At the DFT (r2SCAN) level, BaNi₂In (Cmcm) shows a μ_Ni of 0.40 μ_B. According to DFT (r2SCAN), Zr₄InC₃ (P6₃/mmc) (remark: metallic, and in good metals electrons carry most of the heat) has a B/G ratio of 1.38, a longitudinal sound velocity of 6.79 km/s, a transverse acoustic velocity of 4.12 km/s, a mean sound velocity vm of 4.55 km/s, a Debye characteristic temperature of 541 K and a lower limit of lattice thermal conductivity of 1.3 W/m·K. According to DFT (r2SCAN), Zn7(SO4)2(OH)10 (P-1) has a 44 component of the elastic stiffness tensor in Voigt notation of 31.8 GPa, a 55 component of the elastic stiffness tensor in Voigt notation of 25.7 GPa, a 66 component of the elastic stiffness tensor in Voigt notation of 21.7 GPa, a 14 component of the elastic stiffness tensor in Voigt notation of -8.2 GPa, a 15 component of the elastic stiffness tensor in Voigt notation of 6.4 GPa and a 16 component of the elastic stiffness tensor in Voigt notation of 5.7 GPa. According to DFT (r2SCAN), CaSc3 (P-6m2) has a net spin moment of 0.00 μB per atom. At the r2SCAN+U level, Ce2Hf2O7 (Fd-3m) shows an E_f of -3.94 eV atom⁻¹. According to DFT (r2SCAN), Ti₃Cu₂Au₂ (I4/mmm) has a bulk modulus K of 157 GPa. According to DFT (r2SCAN), Ca₄Cu₃Zn₂P₅ (P6₃/mmc) has an electron DOS effective mass of 2.0 m₀, a 300 K effective density of conduction-band states NC of 7.1e+19 cm⁻³, an energy separation to the next conduction band of 0.00 eV, an effective mass of a hole (m*h) of 0.27 m₀, a mdh* of 0.65 m₀ and an effective density of states for holes at room temperature of 1.3e+19 cm⁻³. According to DFT (r2SCAN), Ca₂YNbO₆ (Pc) has a ΔE_hull of 21 meV atom⁻¹, an E_coh of 6.56 eV atom⁻¹ and a crystal density of 4.56 g/cm3. At the DFT (r2SCAN) level, CaAu₁₂In₆ (R3̄) shows an average partial charge on calcium by Bader partitioning of 1.46 e, an average partial charge on gold by Bader partitioning of -0.53 e and an average partial charge on indium by Bader partitioning of 0.81 e. At the r2SCAN+U level, MoSbO₅ (P2₁/c) shows a closest Mo–O contact distance of 1.82 Å and a closest Sb–O contact distance of 1.91 Å. According to DFT (r2SCAN), Ta₂GaC MAX phase (P6₃/mmc) has a N(EF) of 0.38 per eV per atom. According to r2SCAN+rVV10, C₁₈H₃₂N₄O₄ (P1̄) has a B/G ratio of 2.00, a longitudinal sound velocity of 3.84 km/s, a transverse acoustic velocity of 2.10 km/s, a mean sound velocity vm of 2.34 km/s, a Debye characteristic temperature of 344 K and a lower limit of lattice thermal conductivity of 1.1 W/m·K.